Simulation summary

Crystal & Symmetry & System & Method & Remark & Result & lab value \\
\hline
BaAuGa2 & Cmcm & - & PBEsol & - & lowest zone-center optical phonon frequency (negative if imaginary) 53.19 cm-1 & - \\
TaNi4Al5 & P4/mmm & (110) surface, 4.0 Å film & r2SCAN & - & vacuum work function 4.60 eV & - \\
PbMn2I6 & C2/m & sheet, 1 layer & r²SCAN+D3(BJ) & - & magnetic moment 1.11 μB per atom & - \\
delafossite YCuO2 & R-3m & hafnium on the yttrium site (Hf_Y), 1 of 7 replaced & PET-OMat-S (machine-learned potential) & - & energy of substitution 0.48 eV & - \\
Pt5Pd & P4/mmm & neutral Pt vacancy (site 3 of 3), 24-atom cell & r²SCAN+SOC & - & density of electronic states g(E) within roughly 0.4 eV on either side of the Fermi level 1.346 states/eV per atom & - \\
zinc-blende AlP & F-43m & - & HISS & - & calculated largest eigenvalue gap in the neighborhood of the Fermi level 2.627 eV; calculated gap between the highest occupied and lowest unoccupied levels 2.627 eV & band gap = 2.42 eV (298 K) \\
Fr5Br2I3 & C2/m & (110) surface, 10.1 Å film & PBEsol & - & electron affinity 1.82 eV & - \\
As2SO & P-1 & - & LDA & - & formation energy from the elements -0.48 eV atom⁻¹ & - \\
Al2B2P3As & P3m1 & (11-20) facet, 3.5 Å thick film & PBEsol & - & ionisation energy 5.42 eV & - \\
Nb4NiAs & P4/mcc & neutral arsenic antisite on the nickel site (As_Ni), supercell size: 24 atoms & r2SCAN & - & density of electronic states g(E) within roughly 0.4 eV on either side of the Fermi level 0.753 states/eV per atom & - \\
Nb2CuSi2 & Immm & - & PET-OMAD-S (machine-learned potential) & - & formation energy from the elements -0.58 eV atom⁻¹ & - \\
Ca3MgS2O2 & Cmmm & - & PBEsol & - & bulk modulus K 76 GPa & - \\
TaRhP & Pnma & (001) surface, 7.1 Å film & PBEsol & - & γ_surf 2.44 J/m² & - \\
NbWCo10Pt2Al2 & Imm2 & - & PET-OMat-S (machine-learned potential) & - & speed of sound (shear waves, polycrystal) 2.619 km/s; Debye temperature from elastic wave velocities 378.3 K & - \\
ordered In0.8Ga0.2P0.2Sb0.8 & Cm & (010) facet, 4.5 Å thick film & PBEsol & - & electron affinity 3.78 eV & - \\
Nb3Mo & Fm-3m & vanadium on the molybdenum site, 1 of 8 replaced & r2SCAN & - & lattice parameter a 6.506 angstrom; average distance from the dopant site to its 8 nearest neighbors 2.820 angstrom; relative change in volume per atom -0.234 % & - \\
ordered Ta0.75Nb1.25C & P3m1 & scandium on the tantalum site (Sc_Ta) (site 1 of 3), 1 of 12 replaced & PBEsol & - & density of electronic states g(E) within roughly 0.4 eV on either side of the Fermi level 0.476 states/eV per atom & - \\
Hf4GeC2Bi & P-6m2 & (11-20) facet, 8.3 Å thick film & HISS & - & vacuum work function 3.91 eV & - \\
ZrRuIrRh & Pmmm & - & PBEsol & - & density of electronic states g(E) within roughly 0.4 eV on either side of the Fermi level 0.971 states/eV per atom; enthalpy of mixing ΔH_mix from the P4/mmm end members ZrRuIr2 and ZrRuRh2 0.259 meV per atom & - \\
MgV5Ru6 & Immm & (001) surface, 18.9 Å film & HSE12s & - & calculated VBM–CBM gap 0.00 eV & - \\
MgHfN2 & I41/amd & - & r²SCANh & - & calculated largest eigenvalue gap in the neighborhood of the Fermi level 1.857 eV; calculated gap between the highest occupied and lowest unoccupied levels 1.857 eV & - \\
TiAu & - & (100)-oriented film, roughly 14 Å in thickness, outermost Au sites occupied by Cu & r2SCAN & - & density of electronic states g(E) within roughly 0.2 eV on either side of the Fermi level 0.737 states/eV per atom; near-E_F spin polarization 25.75 %; largest on-site spin moment 1.162 μB & - \\
SrEu3Mg4Bi8 & Amm2 & - & r2SCAN & - & volume per atom 31.1 Å^3/atom & - \\
MnCo2Ge & Cmmm & - & PBEsol & - & lattice parameter a 5.526 angstrom; cell parameter along the b axis 5.529 angstrom; length of lattice vector c 3.003 angstrom; theoretical density 8.885 g/cc; mean nearest-neighbour distance 2.464 angstrom; average nearest-neighbor distance around Mn (CN = 14) 2.627 angstrom & - \\
Te4O9 & R-3 & zirconium on the tellurium site (Zr_Te) (6-fold site), 1 of 8 replaced & LDA & doubtful: it includes the strain energy of another functional's geometry & energy of substitution -4.16 eV & - \\
chalcopyrite CuAlTe2 & - & gallium on the copper site (Ga_Cu), 1 of 10 replaced & r²SCAN+D3(BJ) & doubtful: it includes the strain energy of another functional's geometry & energy of substitution 1.53 eV & - \\
BaHfAs2 & P6_3/mmc & - & r2SCAN & - & density of electronic states g(E) within roughly 0.2 eV on either side of the Fermi level 0.141 states/eV per atom & - \\
Sn3Ge2Si7 & Cm & aluminum on the tin site (Al_Sn) (next to 3 Si and 1 Sn), doped with 11.1% aluminum & PBEsol & - & density of electronic states g(E) within roughly 0.4 eV on either side of the Fermi level 0.083 states/eV per atom & - \\
Ba4N2HBr & R-3m & neutral Ba vacancy (3-fold site), 32-atom cell & r2SCAN & - & total magnetic moment per cell 2 μB; largest on-site spin moment 0.628 μB & - \\
BaTa2O6 & P-31m & - & MACE-MPA-0 (machine-learned potential) & - & volume per atom 16.1 Å^3/atom & - \\
Zr6TiBi2 & P31m & neutral Zr-on-Bi antisite, 27-atom cell, from the pure elements & SCAN & doubtful: it includes the strain energy of another functional's geometry & formation energy E_f 2.59 eV & - \\
CaCuBi & Pnma & - & SevenNet-0 (machine-learned potential) & - & G_VRH 14.77 GPa; Hill-averaged Young's modulus 39.86 GPa; Hill-averaged Poisson ratio 0.349; longitudinal wave speed c_L in a polycrystal 2.997 km/s; speed of sound (shear waves, polycrystal) 1.442 km/s; Debye temperature from elastic wave velocities 166.5 K & - \\